An H atom (of a hydroxyl; nearest O at 1.004 and 1.55 Å; its O has Ga at 1.93 Å (which has 3 O), In at 2.27 Å (6 O), Zn at 2.28 Å (5 O)) at interstitial H (charge -1; as a hydroxyl; nearest metals Zn at 2.5 Å, In at 2.6 Å, In at 2.6 Å, Ga at 2.6 Å and In at 2.9 Å) in amorphous In-Ga-Zn-O (In:Ga:Zn = 3:1:1) was studied in HSE06 on r2SCAN geometries (remark: such values missed their lab check, which had only other elements; a learned potential made the glass; metals trap two of the electrons, and in HSE06 such forms are almost never as stable as charge +1; includes a lasting rearrangement of the glass), where its quadrupolar coupling C_Q(²H) equals 0.180 MHz and its ηQ equals 0.03.
An H atom (neighbours In at 1.97 Å (which has 5 O), In at 2.12 Å (5 O), In at 2.38 Å (5 O); nearest O at 2.60 and 2.62 Å) at an O vacancy holding one H (charge +1; as H on metal; the missing O was bonded to 4 In; nearest metals In at 2.2 Å, In at 2.3 Å, In at 2.3 Å, In at 2.4 Å and In at 3.6 Å) in amorphous ternary oxide containing indium and gallium in a mole ratio of 3 to 1 was studied in LAK on r2SCAN geometries (remark: such values missed their lab check, which had only other elements; a learned potential made the glass), where its quadrupolar coupling C_Q(²H) equals -0.024 MHz and its ηQ equals 0.59.
Within HSE06 on r2SCAN geometries, an H atom (neighbours Zn at 1.65 Å (which has 3 O), In at 1.99 Å (5 O); nearest O at 2.65 and 2.68 Å) at an O vacancy holding one H (charge -1; as H on metal; the missing O was bonded to 3 In and 1 Zn; nearest metals In at 2.1 Å, In at 2.1 Å, Zn at 2.2 Å, In at 2.6 Å and Zn at 3.7 Å) in amorphous In-Ga-Zn-O (In:Ga:Zn = 10:1:1) (remark: such values missed their lab check, which had only other elements; a learned potential made the glass; it may ionize in a larger cell; metals trap two of the electrons, and in HSE06 such forms are almost never as stable as charge +1) is found to have a quadrupolar coupling C_Q(²H) of 0.060 MHz and a ηQ of 0.39.
An H atom (of a hydroxyl; nearest O at 0.966 and 2.39 Å; its O has Ga at 1.90 Å (which has 5 O), In at 2.08 Å (5 O)) at interstitial H (charge +1; as a hydroxyl; nearest metals In at 2.5 Å, Ga at 2.5 Å, Ga at 2.7 Å, Ga at 3.1 Å and Ga at 3.1 Å) in amorphous ternary oxide containing indium and gallium in a mole ratio of 1 to 1 was studied in DFT (r2SCAN) (remark: such values missed their lab check, which had only other elements; a learned potential made the glass; includes a lasting rearrangement of the glass), where its quadrupolar coupling C_Q(²H) equals 0.297 MHz and its ηQ equals 0.05.